DFT results

formula & space group & case & theory & remark & result \\
\hline
ScY2AlO6 & P-6m2 & - & GGA-PBEsol & doubtful: it includes the strain energy of another functional's geometry & energy of formation -3.46 eV per atom \\
Fe2GeSi & P21 & at 3 GPa & GGA-PBE & - & computed band gap 0.00 eV \\